Computed values

[GGA-PBEsol] Al7P3As2Sb2 (R3m) (remark: doubtful): κ_ph ∥ c at room temperature = 10.94 W/m-K
[r²SCAN] MgCN2 (P63/mmc), shear strain of +2.25% between the [1-100] and [11-20] directions (remark: doubtful): κ_ph ∥ c at room temperature = 20.12 W/m-K